Simulation summary

When MoTiNbS6 in P3m1, #156 is calculated with PBEsol, the computed band gap is 0.00 eV.
When TiMoS4 in R3m (-2.4% uniaxial strain along [1-100]) is calculated with HSE06+D3(BJ), the computed band gap is 0.00 eV.
We ran TASK on MnBa2TeO6 in Fm-3m, #225 (remark: not the ground state) and found that its computed band gap is 1.57 eV.
When Zn2Cd2SeTe3 in Cm, #8 is calculated with DD-r2SCANH, the computed band gap is 1.73 eV.
We ran PBEsol on ZnCdCs2F6 in Fm-3m, #225 and found that its computed band gap is 3.38 eV.
When Pb5S4Te in R-3m is calculated with PBE0, the computed band gap is 1.46 eV.
We ran HSE06 on Pt4Zn3Nb in I4/mmm, #139 and found that its computed band gap is 0.00 eV.
When SnGaAlMgAs4 in I-4, #82 is calculated with PBE0, the computed band gap is 2.13 eV.
We ran HSEsol on GeSi2 in Imma, #74 (-3% biaxial strain parallel to (001), zero out-of-plane strain) and found that its computed band gap is 0.69 eV.
We ran DD-RSH-CAM on ZnRb2O2 in Ibam, #72 and found that its computed band gap is 5.47 eV.
We ran r2SCAN+rVV10+SOC on Hg2GeSiSb4 in I-4, #82 and found that its computed band gap is 0.00 eV.
When InZnAgS3 in Cm, #8 (cell parameters taken from AgCdInS3) is calculated with SCAN+rVV10, the computed band gap is 0.62 eV.
We ran B3LYP+SOC on NbLaSr2O6 in R-3, #148 (cell parameters taken from Ba2LaNbO6) and found that its computed band gap is 5.04 eV.
When Hg3Se2Te in P3m1, #156 is calculated with LC-ωPBE, the computed band gap is 3.76 eV.
We ran HSE06 on GaAuNi2 in P4/mmm, #123 (+2.4% (001) biaxial strain) and found that its computed band gap is 0.00 eV.
When Pd4Mo in I4/m, #87 (+1% (001) biaxial strain) is calculated with PBEsol, the computed band gap is 0.00 eV.
When SnGeSi4 in P3m1, #156 (P = 2 GPa) is calculated with GW (G0W0 from r2SCAN), the computed band gap is 0.67 eV.
We ran HSE06 on Tl2Fr2I3Br in Pm, #6 ([001] axis strained by +2%, remaining dimensions unchanged) and found that its computed band gap is 3.78 eV.
When Sr3PBr3 in Pm-3m, #221 is calculated with HSE06, the computed band gap is 2.32 eV.
We ran HSE12 on InZnY2 in Amm2, #38 and found that its computed band gap is 0.00 eV.
When LaCaN4 in C2, #5 is calculated with r2SCAN, the computed band gap is 0.00 eV.
When Al3W in P4/mmm, #123 is calculated with BEEF-vdW, the computed band gap is 0.00 eV.
When ZrHfS2Se2 in Cm, #8 is calculated with r2SCAN+rVV10, the computed band gap is 0.92 eV.
We ran HSE06 on Zn7CdS4Se4 in P3m1, #156 and found that its computed band gap is 1.87 eV.